First-principles data

wurtzite gallium mononitride, pair made of Ca substituting for Ga and the Ga vacancy (Ca_Ga–V_Ga), total spin moment of 1 μB in the -1 charge state and 2 μB in the -2 charge state, with a metastable structure in the -2 charge state by HSE06 hybrid DFT (remark: one charge is never the lowest (negative U); the pair isn't bound at some charges; from an extrapolated curve; such values missed their lab check) => lattice relaxation energy in charge state -2, starting from the relaxed structure of charge state -1 1.01 eV, Huang–Rhys factor in charge state -2, starting from the geometry of charge state -1 33
P segregated to the Σ11 (332)[1-10] symmetric tilt GB in face-centred cubic Cu, substitutional (Cu replaced), solute loading 3.34 atoms per nm² by r2SCAN meta-GGA => nearest-neighbour P–Cu spacing (minimum) 2.31 Å, shortest phosphorus-phosphorus distance 2.53 Å, Bader partial charge on the P solute -0.47 e, Δδn (normal expansion, relative to clean GB) -0.07 Å
Al7BN8 (Cm), Ce substituting for Al (Ce_Al), ordered compound, not a random alloy, Wyckoff site 4b, 4 × N at d_avg = 1.90 Å by HSE06 hybrid DFT (remark: less sure for a partly filled d or f shell; the host's gap may be too narrow; not checked against measurements) => trap level Et − Ev (+1/0) 2.68 eV, trap depth Ec − Et (+1/0) 2.37 eV
amorphous In-Ga oxide (In:Ga = 1:2), O atom (bonded to 3 Ga; 2.11 Å from the defect) at an O vacancy holding one H (charge +1; as H on metal; the missing O was bonded to 1 In and 2 Ga; nearest metals Ga at 1.8 Å, Ga at 1.9 Å, In at 2.1 Å, Ga at 3.0 Å and Ga at 3.3 Å) by r2SCAN meta-GGA (remark: not checked against measurements; a learned potential made the glass; without the cell's charged background, about 0.2 eV higher per unit of positive charge; with the core hole its sign may differ) => O 1s binding energy shift in the initial-state approximation, relative to the O mean in the pristine film -0.02 eV, O 1s binding energy shift without final-state effects, relative to the same atom in the absence of the defect 0.59 eV
reaction AlH3(N(CH3)3)* → AlH2(N(CH3)3)* + H* on Al/Co-terminated CoAl(110) precovered with 3.3 CH2CHCH2 per nm², lateral cell area: 0.91 nm² by RPBE//rev-vdW-DF2 => activation energy from the adsorbed reactant 0.27 eV, apparent activation barrier, referenced to the gas-phase reactant -1.05 eV, transition-state destabilization relative to the clean surface, both energies referenced to the gas (positive = less stable) 1.39 eV
amorphous SiO2 structure of typical density obtained via bond-switching moves, one Xe atom, at one cell's bottleneck, in a ring of 7 Si and 7 O atoms, centred 2.25 Å from the nearest atom of the undisturbed glass, closest contact Xe to O 2.77 Å by PBE0-D3(BJ) on r2SCAN+rVV10 geometries (remark: not checked against measurements; the glass is a bond-switching model) => percolation barrier for permeation through the glass, measured from the free gas 2.48 eV, diffusion activation energy ED (maximum along the most favourable pathway through the glass, measured from the most stable site) 2.45 eV
amorphous oxide of In and Ga in the atomic ratio 1:5, O atom (bonded to 3 Ga; 3.60 Å from the defect) at an O vacancy (charge +2; the missing O was bonded to 1 In and 2 Ga; nearest metals In at 2.3 Å, Ga at 2.5 Å, Ga at 2.9 Å, Ga at 3.1 Å and Ga at 3.3 Å) by r2SCAN meta-GGA (remark: not checked against measurements; a learned potential made the glass; includes a lasting rearrangement of the glass; without the cell's charged background, about 0.2 eV higher per unit of positive charge; with the core hole its sign may differ) => O 1s binding energy shift in the initial-state approximation, relative to the O mean in the pristine film 0.29 eV, O 1s binding energy shift without final-state effects, relative to the same atom in the absence of the defect -0.02 eV
Ir atom inserted into amorphous Al2SiO5, in the 0 charge state, mean over the most stable site of each cell by DD-PBE0 on r2SCAN geometries (remark: not checked against measurements; a learned potential made the glass) => solution energy relative to an isolated Ir atom -2.24 eV
atomic fluorine adsorbed on suspended monolayer 2H-MoS2 subjected to 4% equibiaxial tension by r2SCAN+rVV10 (remark: depends on the cell's size; such values missed their lab check) => trap level Et − Ev (0/-1) 0.90 eV, trap depth Ec − Et (0/-1) -0.02 eV, ε(0/-1) vs. vacuum -5.00 eV
monoclinic HfO2 (P21/c), F on O's site next to Nb on Hf's site, charge +1, spin 1/2, on the O site with 3 Hf at a mean 2.08 Å, about C1 symmetry, nucleus: F with 2 Hf at 2.13 to 2.25 Å and 1 Nb at 2.22 Å, part of the defect, 2.22 Å from the atom with the most spin by r2SCAN on HSE06 geometries (remark: in a test radical the isotropic part was over 25% off the all-electron value) => Fermi contact hyperfine constant for ¹⁹F 26.2 MHz, axial component b of the fluorine-19 hyperfine interaction (A∥ = a_iso + 2b) 23.2 MHz
gaseous TaF3, name: tantalum trifluoride by G0W0@ωB97X-D3(BJ)//ωB97X-D3(BJ) (remark: not checked against measurements) => EB of occupied level 1 (numbered from the HOMO, degenerate levels grouped) 7.9 eV, EB of occupied level 2 (numbered from the HOMO, degenerate levels grouped) 16.0 eV, EB of occupied level 3 (numbered from the HOMO, degenerate levels grouped) 16.4 eV, EB of occupied level 4 (numbered from the HOMO, degenerate levels grouped) 17.5 eV, EB of occupied level 5 (numbered from the HOMO, degenerate levels grouped) 36.5 eV, EB of occupied level 6 (numbered from the HOMO, degenerate levels grouped) 37.4 eV
V_O–H complex near the Al2O3/GaN(0001) interface, interface 1, GaN (0001) (Ga face)/amorphous Al2O3, d = 4.8 Å into the Al2O3 by r2SCAN meta-GGA (remark: one site in one model; one charge is only metastable; the glass itself may hold the carrier; the same calculation in HSE06 missed its lab check) => +1/0 trap level above the GaN valence band edge 3.31 eV